First-principles data

[HSE06] C interstitial near the nitrided SiO2/4H-SiC interface on the polar faces, 0.6 Å into the amorphous SiO2 from interface 2, the C face, (000-1), of 4H-SiC against nitrided SiO2, bonded to 1 C + 3 Si at charge +2, bonded to 1 C + 2 Si at charge -4 (remark: one site in one model; one charge is only metastable; includes a wider rearrangement of the stack; its rebonding leaves an atom further out short of a bond; the defect moves or rebonds away from this site; this method missed its lab check; includes rebonding): optical transition level for charge -2 → -1 above E_V of 4H-SiC = 1.63 eV, E_relax after vertical transition (-2 → -1) = 2.23 eV, mass-weighted atomic displacement on charge capture or emission, ΔQ (-1/-2) = 15.5 amu^½ Å